First-principles data

CoFeSrSi2, film with its surfaces parallel to the (100) planes, approx. thickness 12 Å, Eu instead of the outermost Sr / r2SCAN (remark: doubtful) / density of states within about 0.2 eV of the Fermi level 0.759 states/eV per atom / spin polarisation near the Fermi level 13.39 % / largest spin moment on one atom 6.849 μB
GaCoMn (I4mm, no. 107) / HSE06 / density of states within about 0.2 eV of the Fermi level 0.194 states/eV per atom / spin polarisation near the Fermi level 22.02 % / largest spin moment on one atom 3.768 μB
AuCa6Sb2 (P-62m, no. 189), (10-10) slab, 7.1 Å slab / HISS / density of states within about 0.2 eV of the Fermi level 0.522 states/eV per atom
ZnRh2Y2 (Immm, no. 71), (100) slab, 10.2 Å slab / PBEsol (remark: doubtful) / density of states within about 0.2 eV of the Fermi level 0.546 states/eV per atom